Calculated properties

compound; system; functional; remark; Rh-C bond length in the transition state (breaking bond) [Å]; imaginary frequency of the transition state (magnitude, rigid slab) [cm⁻¹]; q_ads(TS), net Bader charge [e]; change in forward activation energy on including zero-point energy [eV]
reaction Rh(cod)(Cp)* → Rh(cod)* + (Cp)* on Rh(111) precovered with 5.7 NH per nm²; 1.57 nm² cell, cod: 1,5-cyclooctadiene; rev-vdW-DF2; "the barrier may be too high, as the path starts above the reactants' lowest state; a lower path may have been missed"; 2.62; 56; -0.15; -0.07